DFT results

crystal, symmetry, case, method, remark, result
Hf2TiSe6, -, "2D slab, +2% uniaxial strain along a shortest lattice vector, other dimensions held", PET-OMat-S (machine-learned potential), -, E_strain 3.119 meV/atom; uniaxial stress (tension positive) 1.246 N/m
ordered Ba0.5Sr0.5HfO3, "Fm-3m, No. 225", -, r2SCAN, -, mh* (harmonic average over directions) 1.253 mₑ
HfVO4, P-4m2, -, r2SCAN, -, theoretical density 8.003 g/cm3; ⟨dNN⟩ 1.969 Å; lattice parameter along the a axis 3.448 Å; lattice constant c 5.120 Å; average V-site bond length (4 nearest neighbors) 1.940 Å
Ba2Hf2O5S, Pmmm, at 3 GPa, PBE, -, distance from O to its farthest first-shell neighbor 2.364 Å; relative volume variation -2.216 %
GeBi2Se2Te2, -, 2D slab, PBE, -, ⟨dNN⟩ 2.926 Å; distance between the outermost atomic planes 10.97 Å; lattice parameter along the a axis 4.237 Å; average Bi-site bond length (6 nearest neighbors) 3.074 Å
LaFe2P2, "I4/mmm, No. 139", "+1.6% biaxial strain in the (001) plane, other dimensions held", MACE-MPA-0 (machine-learned potential), -, E_strain 9.453 meV/atom; average of the two in-plane principal stresses (tension taken as positive) 5.853 GPa
Ti3Cr2N5, C2/m, -0.8% biaxial strain in the (010) plane, rVV10, -, density of states N(E) averaged over approximately EF ± 0.2 eV 0.380 states/eV per atom; spin polarization near EF -19.60 %; largest local spin magnetic moment μ_spin 2.069 Bohr magnetons
ordered In0.5Al0.5P0.5Sb0.5, "Pmm2, No. 25", at 1 GPa, PBEsol, -, distance from In to its farthest first-shell neighbor 3.228 Å; relative volume variation -1.441 %
HfRuSi, "P-62m, No. 189", -, PBEsol, -, ΔHf -0.97 eV/atom
MoCr2Sn6, "C222, No. 21", -, PBE, not the ground state, density of states N(E) averaged over approximately EF ± 0.2 eV 0.737 states/eV per atom; spin polarization near EF 28.20 %; largest local spin magnetic moment μ_spin 2.941 Bohr magnetons
Li2CoSnS4, "Fmm2, No. 42", -, PBEsol, doubtful: the gap is so narrow that the bands may be inverted, average electron effective mass 1.28 mₑ
Ba2TiMnO6, P4/mmm, -, MACE-MPA-0 (machine-learned potential), not the ground state; without LO-TO splitting, highest phonon wavenumber at q = 0 (without LO–TO splitting) 517 cm⁻¹
PtNiCu6, "P4/mmm, No. 123", +3% biaxial strain in the (001) plane, PBE, -, calculated electronic band gap 0.00 eV
FeAg, "R-3m, No. 166", -, MACE-MPA-0 (machine-learned potential), -, V/N 15.1 Å³ per atom
Al4P2AsSb, Cm, -, MACE-MPA-0 (machine-learned potential), -, ΔHf -0.44 eV/atom
KBeGdF6, "P21/m, No. 11", -, PBE+U, -, ΔHf -3.88 eV/atom
GeSi2N4, "Pm, No. 6", -1.2% biaxial strain in the (100) plane, LDA, -, lattice parameter along the a axis 7.731 Å; b-axis length 2.916 Å; lattice constant c 7.635 Å; theoretical density 4.083 g/cm3; ⟨dNN⟩ 1.734 Å; minimum first-shell coordination distance d_min of Si 1.715 Å
Ga3PAs2, "P3m1, No. 156", "+1.5% biaxial strain in the (0001) plane, other dimensions held", GW (G₀W₀@PBEsol), -, calculated electronic band gap 0.92 eV
WMoP2I2, Pmc21, -1.5% biaxial strain in the (010) plane, r2SCAN, -, density of states N(E) averaged over approximately EF ± 0.4 eV 0.564 states/eV per atom
SnHfSiO6, "P2, No. 3", +1% biaxial strain in the (001) plane, MACE-MPA-0 (machine-learned potential), -, E_strain 1.145 meV/atom; average of the two in-plane principal stresses (tension taken as positive) 0.917 GPa
ZrPtSi, "F-43m, No. 216", -, PBE, without LO-TO splitting, highest phonon wavenumber at q = 0 (without LO–TO splitting) 254 cm⁻¹
germanium monoxide, -, 2D slab, rev-vdW-DF2, doubtful: it relaxed to a cell whose proportions differ from the given one's by over 8%, VBM depth below vacuum 5.89 eV
ordered Ta0.5Nb0.5O2, "Cmmm, No. 65", at 6 GPa, PBEsol, -, distance from O to its farthest first-shell neighbor 2.059 Å; relative volume variation -2.165 %
TaNbVN3, Amm2, -, r2SCAN, -, V/N 10.1 Å³ per atom